| crystal | system | theory | minimum adsorbate–surface Cl–Si distance [Å] |
|---|---|---|---|
| atomic Cl on Ni–Si-terminated NiSi(111) in the presence of 1.7 adsorbed CH2CHCH2 per nm² | 1.16 nm² cell | rev-vdW-DF2 | 2.12 |